Calculated properties

The recoil ejection of O from the surface of SiO2 (amorphous, 1.4 free OH/nm²) (oxygen at a depth of 0.64 Å from the slab's highest atom, attached through 2 O–Si bonds, recoiling perpendicularly outward, 0 K, 1.45 nm² cell) was studied in RPBE on r²SCAN geometries (remark: not checked against measurements; a learned potential made the glass), where its vertical dissociation energy for removing a neutral oxygen atom at fixed geometry equals 8.58 eV.
The recoil ejection of OH from the surface of aminated monoclinic HfO2(001), with 3.8 bridging NH2 and 3.8 bridging OH per nm² (recoil group: whole OH, direction: outward normal, O-Hf bonds to surface: 2, depth of group's O below highest atom: 1.69 Å, cell: 1.06 nm², temperature: 0 K) was studied in r²SCAN+rVV10 on r²SCAN geometries (remark: not checked against measurements), where its unrelaxed removal energy of neutral OH (all atoms fixed) equals 6.82 eV.
Within RPBE on r²SCAN geometries, the recoil ejection of Cl from the surface of bare p(2×2) buckled-dimer (100) surface of silicon modified by adding 1.7 chlorine atoms per square nanometer (chlorine at the very top of the slab, attached through 1 Cl–Si bond, recoiling perpendicularly outward, 0 K, 1.18 nm² cell) (remark: the same calculation in r2SCAN missed its lab check on differences between elements' cohesive energies) is found to have a vertical dissociation energy for removing a neutral chlorine atom at fixed geometry of 3.86 eV.
Within PBEsol on r²SCAN geometries, the recoil ejection of NH2 from the surface of NH2- and NH-containing a-Si3N4 in a rearranged atomic configuration (surface-normal impulse toward the vacuum on all of NH2, linked to the slab by 1 N–Si bond, its N located 0.75 Å below the uppermost atom, 1.16 nm² cell at 0 K) (remark: not checked against measurements; a learned potential made the glass) is found to have an unrelaxed removal energy of neutral NH2 (all atoms fixed) of 5.30 eV.
The recoil ejection of GeH from the surface of dimerized Si0.5Ge0.5(100) (2×1) with one H adsorbed on every dimer atom (kick 25° from the outward normal at a random open azimuth to the group GeH as a whole, which has 2 Ge-Ge and 1 Ge-Si bonds to the surface and whose Ge lies 1.45 Å below the highest atom, 1.22 nm² cell at 0 K) was studied in HSE06 on r²SCAN geometries (remark: not checked against measurements), where its unrelaxed removal energy of neutral GeH (all atoms fixed) equals 6.12 eV.
The recoil ejection of TiO from the surface of initially bare TiN(100), then modified (N replaced by 2 O: 2.8 per nm²) (kick along the outward normal to the group TiO as a whole, which has 3 Ti-N and 2 Ti-O bonds to the surface and whose Ti lies 1.64 Å below the highest atom, 0.71 nm² cell at 0 K) was studied in PBEsol on r²SCAN geometries (remark: not checked against measurements), where its unrelaxed removal energy of neutral TiO (all atoms fixed) equals 7.38 eV.
The recoil ejection of AlF from the surface of fluorinated α-Al2O3(0001), with 15.3 bridging F per nm² (kick along the outward normal to the group AlF as a whole with ligands that it shared with its neighbours, which has 3 Al-O, 2 Al-F and 1 F-Al bonds to the surface and whose Al lies 0.84 Å below the highest atom, 1.37 nm² cell at 0 K) was studied in PBEsol on r²SCAN geometries (remark: not checked against measurements), where its unrelaxed removal energy of neutral AlF (all atoms fixed) equals 13.05 eV.
The recoil ejection of Cl from the surface of initially clean Ru(0001) with 7.9 Cl atoms added per nm² (T = 0 K, cell area A = 0.76 nm², outward recoil ⊥ surface, outermost Cl bound to 3 substrate Ru atoms) was studied in r2SCAN (remark: this method missed its lab check on differences between elements' cohesive energies), where its vertical dissociation energy for removing a neutral chlorine atom at fixed geometry equals 3.22 eV.
The recoil ejection of O from the surface of bare rutile SnO2(110) (T = 0 K, cell area A = 1.29 nm², outward recoil ⊥ surface, outermost O bound to 2 substrate Sn atoms) was studied in r2SCAN (remark: not checked against measurements; not converged with the k-mesh), where its vertical dissociation energy for removing a neutral oxygen atom at fixed geometry equals 5.53 eV.